| Formula | Symmetry | Case | Functional | Remark | Result |
|---|---|---|---|---|---|
| Sr5O4 | I4/m | (100) surface | r2SCAN | - | work function φ 2.40 eV |
| zinc chromium oxide ZnCrO$_{4}$ | Cmcm | - | r2SCAN | - | ΔE$_{f}$ -1.77 eV atom⁻¹ |
| strontium gallium oxide Sr$_{3}$Ga$_{2}$O$_{6}$ | I4/mmm | - | PBE0 | - | calculated minimum direct band gap 4.30 eV; calculated band gap with SOC 3.58 eV; crystallographic density D$_{x}$ 5.54 g cm⁻³; energy relative to the most stable decomposition products 38 meV per atom |
| lanthanum scandium oxide La$_{3}$ScO$_{6}$ | R-3 | $\mathrm{Cl_{i}}$ center | r2SCAN, against HSE06's band edges | - | E$_{C}$ − E$_{D}$ 3.99 eV; depth ΔE of the deepest defect level from the closer of E$_{c}$ and E$_{v}$ 1.65 eV; acceptor charge transition level referenced to the VBM 1.65 eV |
| CaNiPd3O8 | R-3m | - | r2SCAN+U | - | calculated band gap E$_{g}$ 1.69 eV |
| V$_{2}$AlC MAX phase | - | dilute limit of H doping | r2SCAN | - | enthalpy of solution of H substituting for C 0.14 eV; solution energy of H on the C site at saturation 0.47 eV; relaxation volume of H on the C site -3.2 Å³ |
| Ge$_{3}$As$_{2}$P | C2/m | - | r2SCAN | - | ΔE$_{f}$ -0.04 eV atom⁻¹ |
| Y16TaMo15O48 | P-1 | - | HSE06 | the magnetic order is undecided | total magnetic moment per atom 0.01 μB per atom |